DFT results

Experimentally, unstrained CdS (hexagonal, P63mc) has a band gap of 2.42 eV. Within PBEsol+D3(BJ), wurtzite CdS (P63mc) (+2% uniaxial strain along [0001]) is found to have a calculated E_gap of 1.0 eV. monoclinic ordered YAgSe₁.₅S₀.₅ (Cm) (at 6 GPa) was studied in HISS, where its calculated E_gap equals 2.7 eV. Te2Se (R3m) was studied in r2SCAN+D3(BJ), where its calculated E_gap equals 0.6 eV. CdHgSeTe (P-6m2) was studied in optB88-vdW, where its calculated E_gap equals 0.0 eV. monoclinic ordered K₃AuI₀.₅Br₁.₅ (C2) was studied in hybrid DFT (HSE06), where its calculated E_gap equals 3.9 eV. Within hybrid DFT (HSE06), Pt3RhCu2Al6 (I4mm) (-2% biaxial strain in the (001) plane) is found to have a calculated E_gap of 0.0 eV. Within DFT (PBEsol), beta-SrCN₂ (R3̄m) is found to have a calculated E_gap of 3.2 eV. rhombohedral Rb₂CsAsF₆ (R3) was studied in CAM-B3LYP, where its calculated E_gap equals 9.1 eV.